* ordered CoGa0.25Al0.75 (space group Pmmm, #47): r2SCAN ħω_p (intraband, unscreened) 4.08 eV, unscreened plasma energy (minimum over polarisation directions) 3.64 eV, αs (opaque sample) 49 %, luminous transmittance T_lum for a 10 nm thin film 28 %, absorptive part ε2 of the interband dielectric function averaged from 800 to 2500 nm 22
* CaBiO3 (space group C2/c, #15): r2SCAN average Bader volume of Ca 12.4 Å^3, average Bader volume of Bi 15.4 Å^3, average Bader volume of O 15.0 Å^3